Compound & Symmetry & Method & Remark & Result \\
\hline
Mn2SiO6 & P42/mnm & HSE06 & - & highest magnetic moment on any atom 2.52 μB; magnetization 0.00 T; ferromagnetic stabilization energy relative to the lowest competing magnetic order -29 meV per magnetic atom \\
LuFeBC & Pm & r2SCAN & - & highest magnetic moment on any atom 1.98 μB; magnetization 0.48 T; absolute DOS spin polarization at E$_F$ 70 %; ferromagnetic stabilization energy relative to the lowest competing magnetic order 7.2 meV per magnetic atom \\
BiNbSe$_4$ & P3 & r2SCAN+rVV10 & the magnetic order is undecided & highest magnetic moment on any atom 0.55 μB; magnetization 0.06 T; absolute DOS spin polarization at E$_F$ 66 %; ferromagnetic stabilization energy relative to the lowest competing magnetic order 0.0 meV per magnetic atom \\
MnFeSnSe$_3$ & P2$_1$/m & r2SCAN+rVV10 & - & highest magnetic moment on any atom 4.37 μB; magnetization 0.00 T; absolute DOS spin polarization at E$_F$ 0.00 %; ferromagnetic stabilization energy relative to the lowest competing magnetic order -148 meV per magnetic atom \\
TiTaFe$_4$SnGe & P4/mmm & r2SCAN & - & highest magnetic moment on any atom 1.85 μB; magnetization 0.00 T; absolute DOS spin polarization at E$_F$ 0.00 % \\
LiCu$_3$Mn$_5$O$_{12}$ & I2$_1$2$_1$2$_1$ & r2SCAN+U & - & highest magnetic moment on any atom 3.00 μB; magnetization 0.83 T; ferromagnetic stabilization energy relative to the lowest competing magnetic order 15.9 meV per magnetic atom \\
Ba$_2$V$_2$Se$_5$ & Cmcm & r2SCAN & the magnetic order is undecided & highest magnetic moment on any atom 1.91 μB; magnetization 0.18 T; absolute DOS spin polarization at E$_F$ 100 %; ferromagnetic stabilization energy relative to the lowest competing magnetic order 0.0 meV per magnetic atom \\
TlTiTe$_2$ & P-3m1 & r2SCAN & the magnetic order is undecided & highest magnetic moment on any atom 0.79 μB; magnetization 0.08 T; absolute DOS spin polarization at E$_F$ 49 %; ferromagnetic stabilization energy relative to the lowest competing magnetic order 0.0 meV per magnetic atom \\
Ni$_2$Sb$_2$Se$_5$ & C2/m & r2SCAN+rVV10 & - & highest magnetic moment on any atom 1.29 μB; magnetization 0.00 T; absolute DOS spin polarization at E$_F$ 0.00 %; ferromagnetic stabilization energy relative to the lowest competing magnetic order -98 meV per magnetic atom \\
Ta3Mo12Co & Pm-3m & r2SCAN & - & highest magnetic moment on any atom 1.92 μB; magnetization 0.00 T; absolute DOS spin polarization at E$_F$ 0.00 %; ferromagnetic stabilization energy relative to the lowest competing magnetic order -10 meV per magnetic atom \\
Mn$_3$Si$_4$O$_{12}$ & P-1 & r2SCAN+U+rVV10 & - & highest magnetic moment on any atom 4.19 μB; magnetization 0.00 T; ferromagnetic stabilization energy relative to the lowest competing magnetic order -40 meV per magnetic atom \\
LaVF$_7$ & C2/c & r2SCAN+U+rVV10 & the magnetic order is undecided & highest magnetic moment on any atom 0.77 μB; magnetization 0.10 T; ferromagnetic stabilization energy relative to the lowest competing magnetic order 0.0 meV per magnetic atom \\
MgMn$_2$MoO$_6$ & R-3m & r2SCAN+U & - & highest magnetic moment on any atom 3.12 μB; magnetization 0.00 T; ferromagnetic stabilization energy relative to the lowest competing magnetic order -35 meV per magnetic atom \\
MnZn$_2$Ga$_2$P$_4$ & R3m & r2SCAN+rVV10 & - & highest magnetic moment on any atom 3.75 μB; magnetization 0.00 T; ferromagnetic stabilization energy relative to the lowest competing magnetic order -264 meV per magnetic atom \\
Ag$_2$RuCO$_2$F$_6$ & P-1 & r2SCAN & the magnetic order is undecided & highest magnetic moment on any atom 1.17 μB; magnetization 0.12 T; ferromagnetic stabilization energy relative to the lowest competing magnetic order 1 meV per magnetic atom \\
ZnPdV$_2$O$_6$ & P2/m & r2SCAN+U & the magnetic order is undecided & highest magnetic moment on any atom 0.69 μB; magnetization 0.00 T; absolute DOS spin polarization at E$_F$ 0.00 % \\